crystal; symmetry; system; theory; remark; result
In6P2As3Sb; P-4m2; Se substituting for Sb, 1 in 4; HSE06; -; "calculated widest band gap in the vicinity of the Fermi level 0.304 eV; calculated E_LUMO − E_HOMO 0.000 eV"
Rh6Fe2B; Fm-3m; -; r²SCAN; -; net spin moment 1.0 μB/atom
Cu6Ta7; R-3m; zirconium-on-tantalum substitution (12-fold site), on 1 of 28 sublattice sites; PBEsol; -; D(E) averaged from about 0.4 eV below to about 0.4 eV above EF 0.767 states/eV per atom
ZnBeSiGeAs4; C2; -; r²SCAN; -; "orientationally averaged effective hole mass (harmonic average) 0.215 m₀; mixing energy relative to BeZnSi2As4 and BeZnGe2As4 in the C2 structure 1.239 meV/atom"
InVTi; I4mm; -; HSE06; -; net spin moment 0.6 μB/atom
SnAl3Ga2Ba5; P-6m2; -; v2-sregTM; doubtful; D(E) averaged from about 0.4 eV below to about 0.4 eV above EF 0.410 states/eV per atom
Mg4Sc5Ni; P4/mmm; Cd substituting for Mg (site 1 of 2), 25% Cd; MS-B86bl; doubtful: a missing or small moment may come from starting with too little spin, or none; "net spin magnetisation per cell 0.001 μB; largest atomic spin magnetic moment 0.000 μB"
PtV11; Immm; -; PBEsol; -; softest optical mode frequency at q = 0 (negative if unstable) 135.3 cm⁻¹
Eu2O2S (10-11) surface; P-3m1; 8.9 Å slab; r²SCAN; -; calculated bandgap energy 0.0 eV
ZnCu5Au4; C2/m; -; PBEsol; -; formation energy per atom -0.1 eV per atom
Hg2Zn2S3Se; Cm; (010) surface, 6.0 Å film; r²SCAN; -; ionisation energy 6.1 eV
Ga4Co2Hf3; P3; neutral missing cobalt atom (next to 3 Ga and 6 Hf), 27-atom cell, μi = μi(pure element); HSE06; doubtful: it includes the strain energy of another functional's geometry; E_form 1.1 eV